Within DFT (r2SCAN), interfacial diffusion of Ag at the Rh(111)/α-Al2O3(0001) coincidence interface with Al termination (matched at 3:1 surface cells, rotated by 30°, Al2O3 strained by -2.2% and -2.2%) (remark: this method missed its lab check; an idealized interface; the cell's two interfaces act on each other across the thin layer) is found to have a ΔE_sub of Ag relative to the most stable Ag state there of 0.00 eV and an energy of the Ag_Rh–V_Rh pair relative to the most stable Ag state there of 0.30 eV.